First-principles data

η-Ti3N2 in R-3m was studied in SevenNet-0 (machine-learned potential), where its atomic volume equals 11.2 Å³ per atom.
Within r²SCAN, Ag1 Ga2 Li1 Te4 in I-4 (ε_[110] = +3.6%, uniaxial) is found to have an atomic volume of 30.7 Å³ per atom.
Within HSE, Co1 Ir3 Sb4 Te4 in R3 (+1.2% equibiaxial strain in (0001)) is found to have an atomic volume of 21.9 Å³ per atom.
Within r²SCAN, F1 La1 O3 Te1 in P-1 (ε_[100] = +0.5%, uniaxial) is found to have an atomic volume of 19.6 Å³ per atom.